Simulation summary

crystal, system, functional, remark, result
HfF4(100), "ligand transfer F* + AlCl2(CH3) → Cl* + AlFCl(CH3), which hands Cl to a top Hf atom (originally bonded to 6 F), 1.52 nm² cell", r2SCAN+rVV10, -, zero-point correction to the activation barrier (from the start of the path) -0.01 eV; zero-point correction to the transition-state energy (relative to the separated reactants) 0.05 eV; zero-point correction to the adsorption energy before reaction 0.07 eV; zero-point correction to the reaction energy (from the separated reactants to the separated products) 0.00 eV
"bare cubic TaN(100), distorted", "reaction H2 → H* + H* (dissociative adsorption), 1.54 nm² surface cell", r2SCAN+rVV10, its electronic state is in doubt; other bonds change too; the ideal slab's distortion is peculiar to this cell, zero-point correction to the activation barrier (from the adsorbed state) -0.07 eV; zero-point correction to the transition-state energy (relative to the separated reactants) 0.05 eV; zero-point correction to the adsorption energy before reaction 0.12 eV; zero-point correction to the reaction energy (from the separated reactants to the product) 0.13 eV
"hydroxylated α-Al2O3(0001), with 15.3 bridging OH per nm²", "reaction O-H* + (O)2SiHCl* → (O)3SiH* + HCl (later ligand exchange; following O-H* + SiHCl3 → O-SiHCl2* + HCl and then O-H* + O-SiHCl2* → (O)2SiHCl* + HCl; the grafted Si is bonded to two O of the surface), 1.37 nm² cell", r2SCAN+rVV10, the saddle covers only part of the step, zero-point correction to the activation barrier -0.03 eV
4H-SiC(000-1) surface with each topmost C atom terminated by one H atom, "etch step (*Si)3CH + H(g) → (*Si)2CH2 + *Si• (H• breaking the C-Si back bond, from the C side), 0.98 nm² surface cell", r2SCAN+rVV10, on the hexagonally stacked one of this polytype's two terraces, zero-point correction to the activation barrier (from the adsorbed state) 0.02 eV; zero-point correction to the transition-state energy (relative to the separated reactants) 0.05 eV; zero-point correction to the adsorption energy before reaction 0.02 eV; zero-point correction to the reaction energy (from the separated reactants to the product) 0.27 eV
(110)-oriented MgF2 surface, "ligand transfer F* + SiCl3(CH3) → Cl* + SiFCl2(CH3), which hands Cl to a top Mg atom (originally bonded to 5 F), 1.58 nm² surface cell", r2SCAN+rVV10, -, zero-point correction to the activation barrier (from the adsorbed state) 0.00 eV; zero-point correction to the transition-state energy (relative to the separated reactants) 0.02 eV; zero-point correction to the adsorption energy before reaction 0.02 eV
bare Co(0001), "reaction NMe2* → NMe* + CH3* (ligand's decomposition on a metal; following HNMe2 → NMe2* + H), 0.84 nm² cell", r2SCAN+rVV10, -, zero-point correction to the activation barrier -0.08 eV; zero-point correction to the reaction energy -0.11 eV
2×1-reconstructed Si(100) with each dimer atom terminated by one H, "reaction Si-H* + FeCp2 → Si-Fe(C5H5)* + CpH (ligand exchange on a hydrogen-ended surface), 1.18 nm² surface cell", r2SCAN+rVV10, -, zero-point correction to the activation barrier (from the adsorbed state) -0.06 eV; zero-point correction to the transition-state energy (relative to the separated reactants) -0.05 eV; zero-point correction to the adsorption energy before reaction 0.01 eV
otherwise clean GaP(110), "reaction C2H5* → H* + C2H4(g) (β-hydride elimination; the group's β H atom goes to a surface P atom that is bonded to its site) at two bonded surface atoms (Ga-C2H5 and bare P), 1.25 nm² cell", r2SCAN+rVV10, -, zero-point correction to the activation barrier -0.18 eV; zero-point correction to the reaction energy (to the separated products) -0.15 eV
"α-MoO3 (010), clean surface", "ligand transfer O* + WOF4 → O-WOF3* + F*, which hands F to a top Mo atom (originally bonded to 6 O), 1.29 nm² surface cell", r2SCAN+rVV10, the slab may be too thin, zero-point correction to the activation barrier (from the adsorbed state) 0.01 eV; zero-point correction to the transition-state energy (relative to the separated reactants) 0.03 eV; zero-point correction to the adsorption energy before reaction 0.03 eV; zero-point correction to the reaction energy (from the separated reactants to the product) 0.04 eV
otherwise bare GaN(10-10) surface under −1.5% biaxial strain, "reaction H* + H* → H2(g) (recombinative desorption) at two bonded surface atoms (Ga-H and N-H), 1.28 nm² surface cell", r2SCAN+rVV10, -, zero-point correction to the activation barrier -0.16 eV; zero-point correction to the reaction energy (to the separated products) -0.24 eV
α-cristobalite SiO2(101) surface with 4.9 single silanol groups/nm², "reaction O-SiI3* + H2O → O-SiI2(OH)* + HI (co-reactant's ligand exchange; following O-H* + SiI4 → O-SiI3* + HI; the grafted Si is bonded to one O of the surface), 1.63 nm² supercell", r2SCAN+rVV10, -, zero-point correction to the activation barrier (from the adsorbed state) -0.07 eV; zero-point correction to the transition-state energy (relative to the separated reactants) 0.04 eV; zero-point correction to the adsorption energy before reaction 0.11 eV; zero-point correction to the reaction energy (from the separated reactants to the separated products) -0.04 eV
β-ZrF4(100), "ligand transfer F* + TiCl4 → Cl* + TiFCl3, which hands Cl to a top Zr atom (originally bonded to 6 F; already with 1 Cl in place of as many F), 1.54 nm² cell", r2SCAN+rVV10, -, zero-point correction to the activation barrier (from the adsorbed state) 0.00 eV; zero-point correction to the transition-state energy (relative to the separated reactants) 0.03 eV; zero-point correction to the adsorption energy before reaction 0.03 eV; zero-point correction to the reaction energy (from the separated reactants to the separated products) 0.00 eV
Si0.5Ge0.5(100) (2×1) reconstruction with one F on each atom of the dimers, "etch step (*Ge)(*GeF)(*Si)SiF + F(g) → (*Ge)(*GeF)SiF2 + *Si• (F• breaking the Si-Si back bond), initial Si site coordination: 1 F at 1.59 Å + 1 Si at 2.36 Å + 2 Ge at 2.39/2.47 Å, A_cell = 1.22 nm²", r2SCAN+rVV10, its electronic state is in doubt; one random arrangement of the alloy; the etchant has already bound at the start; the saddle may be that of another motion, zero-point correction to the activation barrier (from the start of the path) -0.02 eV; zero-point correction to the transition-state energy (relative to the separated reactants) 0.03 eV
clean Rh(111), "reaction Pt(MeCp)Me3 → Pt(MeCp)Me2* + Me* (dissociative adsorption), 0.99 nm² surface cell", r2SCAN+rVV10, r2SCAN+rVV10's magnetism here may be an artefact, zero-point correction to the activation barrier (from the adsorbed state) -0.10 eV; zero-point correction to the transition-state energy (relative to the separated reactants) -0.13 eV; zero-point correction to the adsorption energy before reaction -0.03 eV; zero-point correction to the reaction energy (from the separated reactants to the product) -0.12 eV
"hydroxylated anatase TiO2(001), with 4.7 terminal OH per nm²", "reaction OH* + N2H4 → NHNH2* + H2O (surface group's replacement), 1.28 nm² cell", r2SCAN+rVV10, -, zero-point correction to the activation barrier (from the adsorbed state) -0.13 eV; zero-point correction to the transition-state energy (relative to the separated reactants) 0.00 eV; zero-point correction to the adsorption energy before reaction 0.13 eV; zero-point correction to the reaction energy (from the separated reactants to the separated products) -0.04 eV
hydroxylated rutile SnO2(110) with 4.7 terminal OH and 4.7 bridging OH per nm², "reaction O-InMe(dmp)* + H2O → O-In(OH)(dmp)* + CH4 (co-reactant's ligand exchange; following O-H* + InMe2(dmp) → O-InMe(dmp)* + CH4; the grafted In is bonded to two OH of the surface; dmp = 3-dimethylaminopropyl), 1.29 nm² surface cell", r2SCAN+rVV10, sensitive to the slab's thickness, zero-point correction to the activation barrier (from the adsorbed state) -0.16 eV; zero-point correction to the transition-state energy (relative to the separated reactants) -0.05 eV; zero-point correction to the adsorption energy before reaction 0.11 eV; zero-point correction to the reaction energy (from the separated reactants to the separated products) 0.05 eV
dimerized Ge(100)-(2×1) with one terminal Ge-I bond per dimer atom, "etch step (*Ge)2(*GeI)GeI + HCl(g) → (*Ge)2GeICl + *GeHI (HCl breaking the Ge-Ge dimer bond), 1.28 nm² surface cell", r2SCAN+rVV10, -, zero-point correction to the activation barrier (from the adsorbed state) -0.06 eV; zero-point correction to the transition-state energy (relative to the separated reactants) -0.04 eV; zero-point correction to the adsorption energy before reaction 0.02 eV; zero-point correction to the reaction energy (from the separated reactants to the product) 0.04 eV
c(4×4)α reconstruction of clean GaAs(001), "reaction CCl4(g) → CCl3* + Cl* (dissociative adsorption; CCl3 goes to the As atom and Cl to the Ga atom) at the two atoms of one dimer (bare Ga and bare As), at the center dimer of a dimer block, 1.28 nm² supercell", r2SCAN+rVV10, -, zero-point correction to the activation barrier (from the adsorbed state) -0.03 eV; zero-point correction to the transition-state energy (relative to the separated reactants) -0.01 eV; zero-point correction to the adsorption energy before reaction 0.01 eV; zero-point correction to the reaction energy (from the separated reactants to the product) 0.01 eV
H-covered InN(0001), "reaction B(C2H5)3(g) + H* → B(C2H5)2* + C2H6(g) (exchange with a surface group; the molecule's C atom bonds to the surface group's H atom, and the rest of the molecule stays on the surface) at a surface In atom, H on three top atoms in four, 1.30 nm² cell", r2SCAN+rVV10, -, zero-point correction to the activation barrier (from the adsorbed state) 0.03 eV; zero-point correction to the transition-state energy (relative to the separated reactants) 0.05 eV; zero-point correction to the adsorption energy before reaction 0.02 eV; zero-point correction to the reaction energy (from the separated reactants to the separated products) 0.02 eV
"fluorinated bixbyite Y2O3(111), F areal density 3.1 × 10¹⁴ cm⁻²", "ligand transfer F* + SiCl2(CH3)2 → Cl* + SiFCl(CH3)2, which hands Cl to a top Y atom (originally bonded to 3 O and 3 F), 1.94 nm² surface cell", r2SCAN+rVV10, the reagent may bind far more strongly at the surface's O, zero-point correction to the activation barrier (from the adsorbed state) -0.01 eV; zero-point correction to the adsorption energy before reaction 0 eV
ScF3(100) surface at its five-coordinated site, "ligand transfer F* + CCl4 → Cl* + CFCl3, which hands Cl to a top Sc atom (originally bonded to 5 F), 1.62 nm² surface cell", r2SCAN+rVV10, the saddle may be that of another motion, zero-point correction to the activation barrier (from the adsorbed state) 0.00 eV; zero-point correction to the transition-state energy (relative to the separated reactants) 0.02 eV
amorphous Ta2O5 with an areal OH density of 4.7 groups/nm², "reaction O-H* + O-AlEt2* → (O)2AlEt* + C2H6 (later ligand exchange; following O-H* + AlEt3 → O-AlEt2* + C2H6; the grafted Al is bonded to one O and one OH of the surface), 1.27 nm² surface cell", r2SCAN+rVV10, one patch of a glass that a learned potential made, zero-point correction to the activation barrier -0.10 eV; zero-point correction to the reaction energy (to the separated products) 0.00 eV
"NH2/H-terminated AlN(10-10), with one NH2 per surface Al and one H per surface N", "reaction N-AlMe2* + NH2 → N-AlMe(NH2)* + Me (ligand's substitution by a radical; following N-H* + AlMe3 → N-AlMe2* + CH4; the grafted Al is bonded to one N and one NH2 of the surface), 0.93 nm² surface cell", r2SCAN+rVV10, -, zero-point correction to the activation barrier (from the adsorbed state) 0.04 eV; zero-point correction to the transition-state energy (relative to the separated reactants) 0.12 eV; zero-point correction to the adsorption energy before reaction 0.09 eV; zero-point correction to the reaction energy (from the separated reactants to the separated products) 0.03 eV
β-Si3N4(10-10) slab capped with 4.5 NH2/nm² and 4.5 NH/nm², "etch step (*N)3Si(OH) + H2O(g) → (*N)2Si(OH)2 + *NH (H2O breaking the Si-N back bond, with a neighbouring group of the surface as the proton's relay), 1.32 nm² surface cell", r2SCAN+rVV10, -, zero-point correction to the activation barrier (from the adsorbed state) -0.08 eV; zero-point correction to the transition-state energy (relative to the separated reactants) 0.01 eV; zero-point correction to the adsorption energy before reaction 0.09 eV; zero-point correction to the reaction energy (from the separated reactants to the product) 0.12 eV